* dimerized Si(100) (2×1) with a monolayer of Cl, one on each dimer atom, Al atom (in C4H10AlO; bonded to O and C, and to Cl of the surface) of reacted AlMe2(OiPr) (split into C4H10AlClO (with Cl from the slab, with no bond to the surface) and CH3 (on Si)), at a coverage of 0.85/nm²: r²SCAN ΔSCF on r²SCAN+rVV10 geometries (remark: not checked against measurements; other products may be lower) Al 2p3/2 core-level binding energy shift ΔEB referenced to Al bonded to O and 2 C in the free Al(CH3)2(OiPr) molecule 0.14 eV, initial-state part of the Al 2p3/2 shift (relative to Al bonded to O and 2 C in gaseous AlMe2(OiPr)) 1.26 eV, final-state (screening) part of the Al 2p3/2 shift (relative to Al bonded to O and 2 C in gaseous AlMe2(OiPr)) -1.12 eV
* PdSi (Pnma), Pd-Si divacancy: DFT-PBEsol (remark: not checked against measurements) pair binding energy (Si vacancy and Pd vacancy, energy cost of separating the pair) 0.11 eV
* the reaction AlH(CH3)2* → AlH(CH3)* + CH3* on Al-terminated θ-CuAl2(001) precovered with 21.9 Cu per nm², 1.46 nm² cell: r²SCAN+rVV10//rev-vdW-DF2 (remark: the same calculation in rev-vdW-DF2 missed its lab check on clean surfaces' barriers; the surface itself rearranges; a bond is so stretched that an adsorbate may be little more than its pieces; the layer rearranges into a lower form than its reference; an adsorbed state may be short-lived; the layer has a lower arrangement that the search missed; counts from the reactant's rearranged layer; the top may be too high, as its layer is in a higher form than the reactant's; the layer is metastable) transition-state energy relative to the separately adsorbed products 0.25 eV
* cyclo[C(CH3)CH2CH2CHCH] surface species on ruthenium (0001): rev-vdW-DF2 net charge of the adsorbed species by Bader analysis -0.33 e, adsorption-induced work function change at a coverage of one adsorbate per 1.02 nm² -1.01 eV, highest harmonic vibrational frequency of the adsorbate 3027 cm^-1